Computed values

Task: estimate the HSE06 on r²SCAN geometries result for a Ga atom (bonded to 5 O; 3.26 Å from the defect) at interstitial H (charge -1; as a hydroxyl; nearest metals Zn at 2.4 Å, Ga at 2.5 Å, In at 2.6 Å, In at 2.7 Å and Zn at 3.0 Å) in a-InGaZnO4 (cooling rate 3 K/ps) (remark: such values missed their lab check; a learned potential made the glass; it may ionize in a larger cell; metals trap two of the electrons, and in HSE06 such forms are almost never as stable as charge +1; includes a lasting rearrangement of the glass).
Answer: quadrupole interaction constant C_Q of the ⁷¹Ga nucleus -20.2 MHz